First-principles data

When SnCd7 in Fm-3m is calculated with r²SCAN, the E_f is 0.06 eV/atom.